DFT results

## Si [Fd-3m], interstitial B at the Frank partial of vacancy type, Burgers vector 1/3⟨111⟩, line along ⟨110⟩, fault plane (111), core structure: 5/7 ring, with every atom fourfold, one defect per 15.4 Å of line
r²SCAN results
remark: this method missed its lab check
defect–dislocation interaction energy, attraction counted as positive, Fermi energy 0.15 eV above the valence band edge: 2.00 eV
defect–dislocation interaction energy, attraction counted as positive, Fermi energy 0.54 eV above the valence band edge: 2.60 eV